Simulation summary

| compound | symmetry | system | theory | remark | cell volume per atom [Å^3/atom] |
|---|---|---|---|---|---|
| SnPt2SSe5 | P3m1 | - | rev-vdW-DF2 | - | 22.0 |
| ordered Ag2Te0.5S2.5 | I4/m | P = 2.5 GPa | PBEsol | - | 18.0 |
| Zr2Ru6C | Fm-3m | - | r²SCAN | - | 14.2 |
| FePt3Cu2 | P4/mmm | - | r²SCAN | - | 13.6 |
| CeIrSn3 | I4mm | - | SevenNet-0 (machine-learned potential) | doubtful: it relaxed to a cell whose proportions differ from the given one's by over 8% | 25.3 |
| PtTeSe | Pmn21 | - | PET-OMat-S (machine-learned potential) | - | 23.8 |
| CsSrCO3F | P-6m2 | (11-20) in-plane biaxial strain of -3% | PET-OMat-S (machine-learned potential) | - | 17.6 |
| TaNi2B4 | Immm | P = 1.5 GPa | SOGGA | - | 8.4 |